Simulation summary

| compound | case | functional | remark | result |
|---|---|---|---|---|
| near-interface Si dangling bond (back bonds: 2 Si, 1 O) in SiO₂ on Si(001) | 1.2 Å into the Si from interface 1, total charge 0, reaction: Si-H → H in one of that atom's back bonds | r2SCAN + transition-state theory with a kT/h prefactor | one path at one site in one model; the same calculation in HSE06 missed its lab check | log10(kf/s⁻¹) with zero-point energy correction at 125 °C -11.7; log10(kf/s⁻¹) with zero-point energy correction at 400 °C -1.4 |
| regular Si-O bond near the interface of SiO2 on the polar faces of 4H-SiC | 1.7 Å into the amorphous SiO2 from interface 1, the Si face, (0001), of 4H-SiC against SiO2, total charge 0, reaction: Si-O + H2 → Si-H + H-O | HSE06 + transition-state theory with a kT/h prefactor | one path at one site in one model; not checked against measurements | log10(kf/s⁻¹) with zero-point energy correction at 125 °C -25.0; log10(kf/s⁻¹) with zero-point energy correction at 400 °C -9.3; log10(k_rev/s⁻¹) with zero-point energy correction at 125 °C -0.9; log10(k_rev/s⁻¹) with zero-point energy correction at 400 °C 5.0 |
| O vacancy near the interface of SiO₂ on Si₀.₇₅Ge₀.₂₅(001) at the in-plane lattice constant of Si | 0.9 Å into the Si0.75Ge0.25 from interface 1, total charge 0, reaction: Si-Si + H2O → Si-OH + H-Si | HISS + transition-state theory with a kT/h prefactor | one path at one site in one model; not checked against measurements | log10(kf/s⁻¹) with zero-point energy correction at 125 °C 1.6; log10(kf/s⁻¹) with zero-point energy correction at 400 °C 6.4; log10(k_rev/s⁻¹) with zero-point energy correction at 125 °C -9.5; log10(k_rev/s⁻¹) with zero-point energy correction at 400 °C -0.1 |
| V_O near the a-SiO₂/a-InGaZnO₄ interface, model 2 | 2.3 Å into the amorphous InGaZnO4 from interface 1, total charge +1, reaction: H in the O vacancy → the vacancy + H on a nearby anion | HISS + transition-state theory with a kT/h prefactor | one path at one site in one model; may include a change elsewhere in the stack; not checked against measurements | log10(kf/s⁻¹) with zero-point energy correction at 125 °C -8.0; log10(kf/s⁻¹) with zero-point energy correction at 400 °C 0.8 |